Compound & Space group & Functional & Remark & Result & experiment \\
\hline
Mg₂MnAs₂ & P-3m1, #164 & r2SCAN+rVV10 & - & density-of-states mass of the electrons 2.14 mₑ; electron mass in the lightest direction 0.39 mₑ; electron mass in the heaviest direction 3.62 mₑ; electrons' distance to the next band at their edge 0.81 eV; density-of-states mass of the holes 0.90 mₑ; hole mass in the lightest direction 0.13 mₑ & - \\
ScMgAsSe & P4/mmm & HSE06+D3 & - & volume 19.6 Å³ per atom & - \\
Sr₃BiBr₃ & Pm-3m, #221 & r2SCAN+rVV10 & - & formation energy -1.95 eV per atom & - \\
YBr3Cl6 & R-3 & r2SCAN+rVV10 & - & volume 30.9 Å³ per atom & - \\
ThTe2I2 & P-1 & HSE & - & computed band gap 1.91 eV & - \\
LiBaP & P6₃/mmc, #194 & HSE & - & computed band gap 1.69 eV & - \\
KMgAlF₆ & Imma, #74 & r2SCAN+rVV10 & without LO-TO splitting & highest zone-center phonon 663 cm⁻¹ & - \\
TlCl & Pm-3m & r²SCAN & - & density-of-states mass of the electrons 0.551 mₑ; electron mass in the lightest direction 0.26 mₑ; electron mass in the heaviest direction 0.26 mₑ; electrons' distance to the next band at their edge 4.52 eV; density-of-states mass of the holes 1.035 mₑ; hole mass in the lightest direction 0.502 mₑ & electron mass 0.56 m_e (polaron mass, low temperature, cyclotron resonance), hole mass 0.98 m_e (CsCl structure, along perpendicular, polaron mass, X point) \\
NbRhSi & Pnma, #62 & r²SCAN & - & density 8.47 g/cm³; energy above competing phases -150 meV/atom; cohesive energy 6.45 eV/atom; states at Fermi level 0.19 per eV per atom & - \\
(H₃O)Ge₂HBr₂ & R3m, #160 & r2SCAN+rVV10 & or more & hole mass in the heaviest direction 50 mₑ & - \\
Ti₂SnC MAX phase & P6₃/mmc, #194 & GGA-PBEsol & - & computed band gap 0.00 eV & - \\
Ir3Pd3Pt4H2 & P-4m2 & GGA-PBEsol & - & magnetic moment 0.00 μB per atom & - \\
Li4SrAs2 & R-3m & HSE & - & computed band gap 1.48 eV & - \\
AuSiSb & R3m, #160 & r²SCAN & - & formation energy 0.10 eV per atom & - \\
ilmenite-type NaMgCl₃ & - & GGA-PBEsol & - & magnetic moment 0.00 μB per atom & - \\
CsMg₂InBr₆ & P-6m2, #187 & r²SCAN & - & volume 31.6 Å³ per atom & - \\
Li₃TaSe₄ & P-43m, #215 & r2SCAN+rVV10 & - & volume 29.6 Å³ per atom & - \\
ordered CuI₀.₅Br₀.₅ & P3m1, #156 & r2SCAN+D4 & - & electron effective mass 0.29 electron masses & - \\
Sc₂TeO₆ & P312, #149 & HSE & - & computed least direct gap 4.91 eV; density 4.92 g/cm³ & - \\
HfBeB & P-6m2, #187 & PBEsol with the coupling to phonons & - & Sommerfeld coefficient γ 3.11 mJ/(mol K²) & - \\
Pb₂SnF₆ & P2/c, #13 & r²SCAN & - & density 7.04 g/cm³; energy above competing phases -7 meV/atom; cohesive energy 4.09 eV/atom & - \\
NaO₂H & P2₁, #4 & HSE & - & magnetic moment 0.00 μB per atom & - \\
RaPb₂Cl₆ & P-3m1, #164 & r²SCAN & - & electronic permittivity 3.71 & - \\
CeMgRh₂ & Fm-3m, #225 & a learned potential, quasi-harmonic to first order, on a structure that the potential relaxed and DFT didn't & - & mean linear thermal expansion at 300 K by a learned potential 11.9 10⁻⁶/K; mean linear thermal expansion from 300 to 1000 K by a learned potential 12.3 10⁻⁶/K; mean Grüneisen parameter at 300 K by a learned potential 1.88; thermal pressure coefficient at 300 K by a learned potential 4.15 MPa/K; thermal expansion along a at 300 K by a learned potential 11.9 10⁻⁶/K; thermal expansion along b at 300 K by a learned potential 11.9 10⁻⁶/K & - \\